TM gives CuSiO₃ [Pmma] (remark: not the ground state; doubtful: it includes the strain energy of another functional's geometry) a formation energy from the elements of -1.88 eV atom⁻¹. DFT (PBEsol) gives Sc₂ZrZnN [P4/mmm] a formation energy from the elements of -1.02 eV atom⁻¹. r2SCAN meta-GGA gives KSe₈ [I4/mmm] a formation energy from the elements of -0.12 eV atom⁻¹. PET-OMat-S (machine-learned potential) predicts that Cu₂Al₃ [I4/mmm] has a formation energy from the elements of -0.13 eV atom⁻¹. DFT (PBEsol) predicts that CsSrSb2As2 [Pm] has a formation energy from the elements of -0.52 eV atom⁻¹. GAM predicts that ScAsO4 [Pbcn] (remark: doubtful: it includes the strain energy of another functional's geometry) has a formation energy from the elements of -1.91 eV atom⁻¹. r2SCAN meta-GGA gives ordered In₀.₂Al₀.₈P [R3m] a formation energy from the elements of -0.65 eV atom⁻¹. DFT-LDA predicts that TlInSe₂O₆F₂ [Pm] has a formation energy from the elements of -1.29 eV atom⁻¹. GAM gives ordered Cd₀.₂₅Hg₀.₅Zn₀.₂₅Te [P-4m2] a formation energy from the elements of -0.19 eV atom⁻¹. r2SCAN meta-GGA gives Ag₂HgSiSe₄ [Pmn2₁] a formation energy from the elements of -0.33 eV atom⁻¹. PET-OMat-S (machine-learned potential) predicts that BaNi₂Si [Pmmn] has a formation energy from the elements of -0.43 eV atom⁻¹. PET-OMat-S (machine-learned potential) predicts that CuCoP [P4/nmm] has a formation energy from the elements of -0.32 eV atom⁻¹. PET-MAD-S 1.6 (machine-learned potential) gives CuLa₂N₂ [I4/mmm] a formation energy from the elements of -1.20 eV atom⁻¹. DFT-LDA gives Hf₂ZrTe₃S₂Se [Cm] (remark: doubtful: it includes the strain energy of another functional's geometry) a formation energy from the elements of -1.18 eV atom⁻¹. optB88-vdW predicts that Pt₂NiGe [Fmmm] (remark: doubtful: it includes the strain energy of another functional's geometry) has a formation energy from the elements of -0.22 eV atom⁻¹. DFT (PBEsol) gives Cu2TlAlSeS3 [P1] a formation energy from the elements of -0.50 eV atom⁻¹.